Computed values

With r²SCAN, we obtain for oxygen interstitial close to the amorphous HfO<sub>2</sub>/amorphous In<sub>3</sub>GaZn<sub>2</sub>O<sub>8</sub> interface (in a-HfO<sub>2</sub>, 0.8 Å from interface 2, bonded to 3 Hf + 1 Zn for q = 0 and 3 Hf + 1 Zn for q = -2) (remark: one site in one model; a metastable level in HSE06; the same calculation in HSE06 missed its lab check) an E<sub>t</sub> − E<sub>v</sub> (0/-1), a-In<sub>3</sub>GaZn<sub>2</sub>O<sub>8</sub> of 1.05 eV and an E<sub>t</sub> − E<sub>v</sub> (-1/-2), a-In<sub>3</sub>GaZn<sub>2</sub>O<sub>8</sub> of 0.89 eV.
With r²SCAN, we obtain for oxygen interstitial close to the amorphous Al<sub>2</sub>O<sub>3</sub>/amorphous In<sub>3</sub>GaZn<sub>2</sub>O<sub>8</sub> interface (d = 6.2 Å from interface 2 (a-In<sub>3</sub>GaZn<sub>2</sub>O<sub>8</sub> side), In_1O_2 neighbour shell at q = +2, In_2Zn_1 at q = -2) (remark: one site in one model; the glass itself may hold the carrier; the defect moves or rebonds away from this site; not converged with the cell's size; its depth differs with its charge; the same calculation in HSE06 missed its lab check) an E<sub>t</sub> − E<sub>v</sub> (0/-2), a-In<sub>3</sub>GaZn<sub>2</sub>O<sub>8</sub> of 0.73 eV.